Computed values

compound & symmetry & system & method & remark & result & measured \\
\hline
TiSn2S6 & P-3m1, trigonal & - & CHGNet 0.3.0+D3(BJ) (machine-learned potential) & - & volume 21.0 Å³/atom & - \\
BiSbTe3 & - & 2D slab, biaxial in-plane strain ε = +3% & r²SCAN & doubtful & E_vac − E_CBM 4.84 eV & - \\
AlSb (aluminum antimonide) & F-43m, cubic & +3% equibiaxial strain in (001) & GW (G0W0 from PBE) & - & theoretical minimum direct band gap 1.692 eV & unstrained AlSb (F-43m): smallest direct gap 2.3 eV (300 K) \\
AgGaO2 & Cmmm & - & SevenNet-l3i5 (machine-learned potential) & - & E_form -1.10 eV atom⁻¹ & - \\
InCl (indium(I) chloride) & Cmcm, orthorhombic & under uniaxial strain of +1.2% in the [010] direction & GGA-PBEsol & - & lattice parameter a 4.236 Å; length of lattice vector b 12.03 Å; c 4.347 Å; crystal density 4.504 g/cc; mean NN distance 2.839 Å; minimum first-shell distance around In 2.839 Å & unstrained InCl (Cmcm): density 4.18 g/cm³ (red form) \\
Te2P2O9 & Cc, monoclinic & under uniaxial strain of +0.5% in the [100] direction & GGA-PBEsol & - & maximum first-shell bond length around oxygen 1.920 Å; average transverse strain -0.135 % & - \\
CdGa2PbO6 & R-3, rhombohedral & under 3 GPa & HSE & - & theoretical bandgap energy 2.57 eV & - \\
ordered Mg0.2Cd0.8Se & I-4m2, tetragonal & under uniaxial strain of -1% in the [110] direction & GGA-PBEsol & - & theoretical bandgap energy 0.78 eV & - \\
Nb2O4Se & C2/m, monoclinic & under 6 GPa & GGA-PBEsol & - & lattice parameter a 8.657 Å; length of lattice vector b 7.306 Å; c 5.659 Å; crystal density 3.866 g/cc; mean NN distance 1.957 Å; average distance from the Nb site to its 4 nearest neighbors 1.882 Å & - \\
Zn2HfSnO6 & R3 & - & HSE06@PBE & - & theoretical bandgap energy 4.56 eV & - \\
MgNiO2 & R-3m, rhombohedral & - & GGA-PBEsol & - & volume 9.1 Å³/atom & - \\
Ba3Sn2TiO9 & P4/mmm, tetragonal & - & GGA-PBEsol & doubtful & harmonic mean of the directional hole effective masses 1.783 m_e & - \\